Within r²SCAN, ZrTiB4 [Immm] is found to have an average Zr Bader charge of 1.66 e, an average Ti Bader charge of 1.51 e and an average B Bader charge of -0.79 e.
Within r²SCAN, BaSrCa2Ag4 [R-3m] is found to have an average Ba Bader charge of 1.10 e, an average Sr Bader charge of 1.30 e, an average Ca Bader charge of 1.32 e and an average Ag Bader charge of -1.26 e.